Computed values

r2SCAN run on a-In-Zn-O (cation ratio In:Zn = 1:1), In atom (bonded to 5 O at 2.05 to 2.45 Å), defect-free, melt-quenched sample 2 (remark: such values missed their lab check, which had only other elements; a learned potential made the glass; the sign means little, as η is near 1) finished: ¹¹⁵In quadrupole coupling C_Q (eQV_zz/h) = 225 MHz, asymmetry parameter η of the electric field gradient tensor = 0.93
HSE06 on r2SCAN geometries run on a-InGaZnO4 (low density, 5.53 g/cc), In atom (bonded to 4 O and 1 H; to 5 O without the defect; 1.90 Å from the defect) at an O vacancy holding one H (charge -1; as H on metal; the missing O was bonded to 1 In and 2 Ga; nearest metals Ga at 1.6 Å, In at 2.1 Å, Ga at 2.5 Å, Zn at 3.4 Å and In at 3.5 Å) (remark: such values missed their lab check, which had only other elements; a learned potential made the glass; metals trap two of the electrons, and in HSE06 such forms are almost never as stable as charge +1; includes a lasting rearrangement of the glass) finished: ¹¹⁵In quadrupole coupling C_Q (eQV_zz/h) = 192 MHz